Computed values

At the r²SCAN level, the (111) surface plane of cubic YSc3O6 in Ia-3 shows an E_vac − E_VBM (semilocal DFT) of 6.43 eV and an EA (semi-local DFT) of 2.26 eV.
At the r2SCAN+rVV10 level, the (10-10) surface plane of 2H-AgCoO2 (against: water) shows an E_vac − E_VBM (semilocal DFT) of 5.42 eV and an EA (semi-local DFT) of 4.33 eV.
According to r2SCAN+rVV10, the (100) surface plane of triclinic Dy2Te4SO14 in P-1 (remark: 4f levels left out) has an E_vac − E_VBM (semilocal DFT) of 7.99 eV and an EA (semi-local DFT) of 3.99 eV.
According to r2SCAN+rVV10, the (010) surface plane of orthorhombic MgTe2O5 in Pbcn has an E_vac − E_VBM (semilocal DFT) of 6.04 eV and an EA (semi-local DFT) of 3.35 eV.
At the r²SCAN level, the (01-11) surface of hexagonal La2O3 in P-3m1 shows an E_vac − E_VBM (semilocal DFT) of 5.26 eV and an EA (semi-local DFT) of 1.03 eV. Experiment gives La2O3 (P-3m1) an electron affinity of 1.9 eV.
At the r²SCAN level, the (010) surface plane of monoclinic ScTaO4 in C2/c (atoms: as cut, against: SiC) shows an E_vac − E_VBM (semilocal DFT) of 8.04 eV and an EA (semi-local DFT) of 3.78 eV.
According to r2SCAN+rVV10, the (01-12) surface plane of ilmenite-type ZnTiO3 has an E_vac − E_VBM (semilocal DFT) of 6.93 eV and an EA (semi-local DFT) of 3.47 eV.
At the r2SCAN+rVV10 level, the (111) surface plane of cubic AcH3 in Fm-3m (against: InP) shows an E_vac − E_VBM (semilocal DFT) of 3.19 eV and an EA (semi-local DFT) of 2.15 eV.
At the r2SCAN+rVV10 level, the (101) surface plane of chalcopyrite AgInS2 in I-42d (against: CdS) shows an E_vac − E_VBM (semilocal DFT) of 5.88 eV and an EA (semi-local DFT) of 5.01 eV.
According to r2SCAN+rVV10, the (100) surface plane of monoclinic Ca2V3O8 in C2/m (against: GaAs) has an E_vac − E_VBM (semilocal DFT) of 1.89 eV and an EA (semi-local DFT) of 1.54 eV.
According to r2SCAN+rVV10, the (100) surface plane of tetragonal CuIn3Sb2Te2 in P-4m2 (remark: from the mean of two unlike faces) has an E_vac − E_VBM (semilocal DFT) of 4.68 eV and an EA (semi-local DFT) of 4.56 eV.
At the r2SCAN+rVV10 level, the (010) surface plane of monoclinic La2GaN3 in C2/c (atoms: as cut) shows an E_vac − E_VBM (semilocal DFT) of 2.48 eV and an EA (semi-local DFT) of 0.41 eV.
According to r2SCAN+rVV10, the (11-1) surface plane of monoclinic BiInO4 in P2/c (remark: about 0.7 eV less on a face of like energy; a learned potential puts a cut that couldn't be used 0.18 J/m² lower) has an E_vac − E_VBM (semilocal DFT) of 8.00 eV and an EA (semi-local DFT) of 7.51 eV.
At the r2SCAN+rVV10 level, the (010) surface plane of orthorhombic MgZnS2 in Pna21 (atoms: as cut) shows an E_vac − E_VBM (semilocal DFT) of 5.61 eV and an EA (semi-local DFT) of 2.13 eV.
According to r2SCAN+rVV10, the (210) surface plane of tetragonal Hg4BeSe5 in I-4 (against: water) has an E_vac − E_VBM (semilocal DFT) of 5.62 eV and an EA (semi-local DFT) of 5.49 eV.
At the r2SCAN+D3 level, the (001) surface plane of tetragonal SrSb2F12 in P-4m2 shows an E_vac − E_VBM (semilocal DFT) of 10.98 eV and an EA (semi-local DFT) of 4.92 eV.
At the r2SCAN+rVV10 level, the (010) surface plane of monoclinic CaPb2O2Br2 in C2/m (atoms: as cut) shows an E_vac − E_VBM (semilocal DFT) of 7.15 eV and an EA (semi-local DFT) of 4.40 eV.
According to r2SCAN+rVV10, the (010) surface plane of monoclinic Mg2ZnS3 in Cc (atoms: as cut, against: GaAs) has an E_vac − E_VBM (semilocal DFT) of 5.83 eV and an EA (semi-local DFT) of 2.24 eV.
At the r2SCAN+rVV10 level, the (110) surface plane of tetragonal Al2WO6 in P42/mnm shows an E_vac − E_VBM (semilocal DFT) of 8.01 eV and an EA (semi-local DFT) of 6.01 eV.
At the r2SCAN+rVV10 level, the (010) surface of Cu2ZnGeS4 in Pc (atoms: as cut) shows an E_vac − E_VBM (semilocal DFT) of 4.73 eV and an EA (semi-local DFT) of 3.59 eV.